Formula; Case; Method; Remark; Result
α-cristobalite SiO2(101) with 4.9 single silanols per nm²; "band of the umbrella of CH3 bonded to C (mixed with the wag of CH2 bonded to C and O; 2 modes per cell) at the reacting site after the step O-H* + SiMe3(OEt) → O-SiMe2(OEt)* + CH4, 1.6 nm² cell"; GGA-PBEsol; "such values missed their lab check in r2SCAN+rVV10; the product may have lower forms"; harmonic wavenumber (intensity-weighted mean) 1347 cm-1
otherwise H-covered Si(110); "band of the rock of GeH2 bonded to Ge and Si (mixed with the rock of GeH3 bonded to Ge; one mode per cell) at the reacting site after the step Ge2H6(g) → Ge2H5* + H* (at two bonded surface atoms (bare Si and bare Si)), 1.3 nm² cell"; rev-vdW-DF2; "the product may have lower forms; less sure, as it couples to atoms that were held"; harmonic wavenumber 313 cm-1